Computed values

[transition-state theory on r2SCAN+rVV10] amorphous SiO2 of low density, one CO2 molecule (remark: not checked against measurements; the glass is a bond-switching model; uncertain by an order of magnitude or more; a real film may be far more permeable; in some cells what the saddle joins is unconfirmed, or a lower path may be missing, or the top is approximate, as no saddle converged, or one of the path's saddles is unconfirmed, so the barrier may be too low): log10 of the permeability in mol/(m s Pa) (dilute gas, 200 °C, median over 5 cells) = -12.5, log10 of the permeability in mol/(m s Pa) (dilute gas, 400 °C, median over 5 cells) = -13.1, log10 of the permeability in mol/(m s Pa) (dilute gas, 900 °C, median over 5 cells) = -13.7